Computed values

rVV10 run on Sn2S3Te (space group Pmc21), sheet, 1 layer finished: density of states within about 0.2 eV of the Fermi level = 0.213 states/eV per atom
r2SCAN+D3(BJ)-ATM run on Ag2CuAl4 (space group Imm2) finished: density of states within about 0.2 eV of the Fermi level = 0.329 states/eV per atom
DFT (r2SCAN) run on CoMnSn₄, slab cut parallel to the (100) plane, about 10 Å thick, with Pb for the outermost Sn finished: density of states within about 0.2 eV of the Fermi level = 0.595 states/eV per atom, spin polarisation near the Fermi level = -34.08 %, largest spin moment on one atom = 3.917 μB
rMS-RPBEl run on As₂STi₅ (space group #55), (010) slab, 15.1 Å film finished: density of states within about 0.2 eV of the Fermi level = 0.707 states/eV per atom
hybrid DFT (HSE06) run on Ni2SnAs (space group Pmmn), (001) surface, 13.0 Å film finished: density of states within about 0.2 eV of the Fermi level = 0.367 states/eV per atom
HSE12s run on In₃NiPd (space group #164), (11-20) slab, 6.7 Å film (remark: doubtful) finished: density of states within about 0.2 eV of the Fermi level = 0.393 states/eV per atom
DFT (r2SCAN) run on AgMg₅Sn₄ (space group #123), (110) slab, 4.7 Å film (remark: doubtful) finished: density of states within about 0.2 eV of the Fermi level = 0.288 states/eV per atom
vdW-DF3-opt2 run on AuCu (space group #141) finished: density of states within about 0.2 eV of the Fermi level = 0.286 states/eV per atom, mean Fermi velocity = 11.33 10⁵ m/s
vdW-DF-C09 run on ScPt5Zn4 (space group P4/mmm), (110) surface, 8.2 Å film (remark: doubtful) finished: density of states within about 0.2 eV of the Fermi level = 0.488 states/eV per atom
r2SCAN-L run on Ga₅La₄Y (space group #123) finished: density of states within about 0.2 eV of the Fermi level = 0.534 states/eV per atom
DFT (r2SCAN) run on AgRuScY (space group #99), (110) slab, 7.0 Å film finished: density of states within about 0.2 eV of the Fermi level = 0.708 states/eV per atom
DFT (LDA) run on AgCo₂Sn₄ (space group #166), (10-11) slab, 10.7 Å film finished: density of states within about 0.2 eV of the Fermi level = 0.777 states/eV per atom
PBEsol+SOC run on Al₂Ge₂Nd (space group #164), (11-20) slab, 4.2 Å film finished: density of states within about 0.2 eV of the Fermi level = 1.304 states/eV per atom, largest spin moment on one atom = 3.183 μB, largest orbital moment on one atom, in size = 1.978 μB
hybrid DFT (HSE06) run on Al₃Ga₂PtSc₃ (space group #189) finished: density of states within about 0.2 eV of the Fermi level = 0.194 states/eV per atom
rVV10 run on Se₈SnV₂Zr (space group #5), 2D sheet, 1 layer finished: density of states within about 0.2 eV of the Fermi level = 0.452 states/eV per atom, spin polarisation near the Fermi level = 75.61 %, largest spin moment on one atom = 1.280 μB
DFT (PBEsol) run on Ge₂Ru₂Sr (space group #139), (100) slab, 8.6 Å film finished: density of states within about 0.2 eV of the Fermi level = 0.604 states/eV per atom
DFT (r2SCAN) run on Mn₄Nb₅W (space group #123), (110) slab, 6.5 Å film finished: density of states within about 0.2 eV of the Fermi level = 0.677 states/eV per atom, spin polarisation near the Fermi level = -23.45 %, largest spin moment on one atom = 3.299 μB
DFT (PBEsol) run on AsCNbZr (space group #164), (11-20) slab, 8.4 Å film finished: density of states within about 0.2 eV of the Fermi level = 0.392 states/eV per atom
WC run on MgYPdAu, (110) film, about 12 Å thick, with Zn for the outermost Au finished: density of states within about 0.2 eV of the Fermi level = 0.613 states/eV per atom
DFT (LDA) run on CrB-type manganese monoboride, (001) slab, 13.2 Å film finished: density of states within about 0.2 eV of the Fermi level = 0.421 states/eV per atom, spin polarisation near the Fermi level = 5.68 %, largest spin moment on one atom = 3.099 μB
DFT (PBEsol) run on Cu₆PdPt₅ (space group #10), (001) slab, 19.5 Å film finished: density of states within about 0.2 eV of the Fermi level = 1.009 states/eV per atom
hybrid DFT (HSE06) run on Nb2FePd (space group P4/mmm) finished: density of states within about 0.2 eV of the Fermi level = 0.741 states/eV per atom, mean Fermi velocity = 3.998 10⁵ m/s
DFT (r2SCAN) run on CSi₃Sn (space group #160), (11-20) slab, 5.5 Å film finished: density of states within about 0.2 eV of the Fermi level = 0.233 states/eV per atom
hybrid DFT (HSE06) run on Cu₅Sc₄Zr (space group #123), (110) slab, 9.0 Å film finished: density of states within about 0.2 eV of the Fermi level = 0.759 states/eV per atom